Computed values

[r2SCAN+rVV10] normal-density amorphous SiO2 generated by bond switching, one NH3 molecule, diffusion bottleneck of a single cell, in an Si7O7 ring, centered 2.33 Å from the closest atom of the guest-free glass, closest contact d(H–O) = 1.99 Å (remark: not checked against measurements; the glass is a bond-switching model): barrier to permeation (highest point of the easiest path through the glass, relative to the free gas) = 0.48 eV, barrier to diffusion (highest point of the easiest path through the glass, relative to the lowest site) = 1.32 eV, zero-point correction to the barrier to permeation = 0.12 eV
[rev-vdW-DF2 on r2SCAN+rVV10 geometries] OSG (SiCOH) with one methyl group per three Si atoms (modeled as Si30C10O55H30), one Cl2 molecule (remark: not checked against measurements; the glass is a bond-switching model; in some cells a lower path may be missing, or the top is approximate, as no saddle converged): barrier to permeation (highest point of the easiest path through the glass, relative to the free gas, median over 5 cells) = 0.52 eV, barrier to diffusion (highest point of the easiest path through the glass, relative to the lowest site, median over 5 cells) = 1.05 eV
[PBE0-D3(BJ) on r2SCAN+rVV10 geometries] Si27C18O45H54 supercell representing low-k OSG (SiCOH) with 2 terminal methyls per 3 Si, one He atom, at the migration bottleneck of one glass model, centred 1.77 Å from the nearest atom before gas insertion, tightest contact 2.18 Å from guest He to host H (remark: not checked against measurements; the glass is a bond-switching model): barrier to permeation (highest point of the easiest path through the glass, relative to the free gas) = 0.06 eV, barrier to diffusion (highest point of the easiest path through the glass, relative to the lowest site) = 0.11 eV
[r2SCAN on r2SCAN+rVV10 geometries] a-SiO2 with OH:Si = 1:6 (Si36O75H6 cell), one N2 molecule (remark: not checked against measurements; the glass is a bond-switching model; in some cells the top is approximate, as no saddle converged, or the barrier is only a lower bound for its path): barrier to permeation (highest point of the easiest path through the glass, relative to the free gas, median over 5 cells) = 1.03 eV, barrier to diffusion (highest point of the easiest path through the glass, relative to the lowest site, median over 5 cells) = 1.06 eV
[rev-vdW-DF2 on r2SCAN+rVV10 geometries] MgSiO3 (amorphous), one H2 molecule, at the bottleneck of one simulation cell, within a ring of 3 Mg, 3 Si and 6 O, centered 1.1 Å from the nearest atom of the unperturbed glass, shortest contact H···O 1.69 Å (remark: not checked against measurements; a learned potential made the glass; bonds of the glass change): barrier to permeation (highest point of the easiest path through the glass, relative to the free gas) = 1.52 eV, barrier to diffusion (highest point of the easiest path through the glass, relative to the lowest site) = 1.42 eV
[rev-vdW-DF2 on r2SCAN+rVV10 geometries] amorphous hydrogenated silicon nitride (SiN:H) with 20 atomic percent hydrogen (simulation cell Si44N62H26), one CO molecule, bottleneck of one cell, ring atoms: 9 Si and 9 N, center to nearest atom of unperturbed glass: 1.26 Å, shortest contact: 2.07 Å for O–H (remark: not checked against measurements; the glass is a bond-switching model; for the intact gas, which may also react with the glass): barrier to permeation (highest point of the easiest path through the glass, relative to the free gas) = 1.93 eV, barrier to diffusion (highest point of the easiest path through the glass, relative to the lowest site) = 1.88 eV
[r2SCAN+rVV10] hydrogenated amorphous silicon carbide (SiC:H) with 42% H (modelled as Si40C44H60), one NH3 molecule (remark: not checked against measurements; the glass is a bond-switching model; in some cells a lower path may be missing): barrier to permeation (highest point of the easiest path through the glass, relative to the free gas, median over 5 cells) = 1.23 eV, barrier to permeation with zero-point energy (highest point of the easiest path through the glass, relative to the free gas, median over 5 cells) = 1.38 eV, barrier to diffusion (highest point of the easiest path through the glass, relative to the lowest site, median over 5 cells) = 1.74 eV, barrier to diffusion with zero-point energy (highest point of the easiest path through the glass, relative to the lowest site, median over 5 cells) = 1.85 eV
[r2SCAN on r2SCAN+rVV10 geometries] a-C:H with 36 at.% H (modeled as C96H54), one HCl molecule, at the diffusion bottleneck of one model cell, within a ring of 25 carbon atoms, centred 1.47 Å from the nearest atom of the undistorted glass, with a closest contact of 1.94 Å between H and H (remark: not checked against measurements; the glass is a bond-switching model; for the intact gas, which may also react with the glass): barrier to permeation (highest point of the easiest path through the glass, relative to the free gas) = 2.52 eV, barrier to diffusion (highest point of the easiest path through the glass, relative to the lowest site) = 2.05 eV